First-principles data

We ran DFT-r2SCAN on NiAl (CsCl prototype), Σ5 (310)[001] symmetric tilt GB, Ag on Ni site (substitutional at a Ni site 1.2 Å from the GB plane, one solute per 0.78 nm²) (remark: not checked against measurements) and found that its segregation energy from a substitutional site in bulk NiAl (negative if bound) is -0.76 eV.